Calculated properties

amorphous InGaZnO4, O atom (bonded to 1 In, 1 Ga and 1 Zn; to 1 In, 1 Ga and 2 Zn without the defect; 3.54 Å from the defect) at interstitial H (charge -1; as a hydroxyl; nearest metals Zn at 2.4 Å, Ga at 2.4 Å, Zn at 2.5 Å, In at 2.7 Å and In at 2.8 Å)
functional: HSE06 on r²SCAN geometries
remark: such values missed their lab check; a learned potential made the glass; metals trap two of the electrons, and in HSE06 such forms are almost never as stable as charge +1
oxygen-17 quadrupolar coupling C_Q: 4.95 MHz